First-principles data

ordered InP0.875As0.125 (space group Pmmm, orthorhombic), neutral P interstitial (P_i), vs. pure elements, 32 atoms/cell
functional: r²SCAN+D3(BJ)
remark: doubtful: it includes the strain energy of another functional's geometry
ΔEf: 0.6 eV

ScZrZn2 (space group P4/mmm, tetragonal), neutral Sc vacancy (V_Sc), vs. pure elements, 32 atoms/cell
functional: r²SCAN
remark: doubtful
ΔEf: 2.4 eV

Li5NBr2 (space group Immm, orthorhombic), neutral antisite Br on the N sublattice (Br_N), vs. pure elements, 40 atoms/cell
functional: r²SCAN
ΔEf: 2.4 eV

ZrVSe4 (space group P21, monoclinic), neutral Zr interstitial (Zr_i), vs. pure elements, 24 atoms/cell
functional: HSE
remark: doubtful: it includes the strain energy of another functional's geometry
ΔEf: -2.7 eV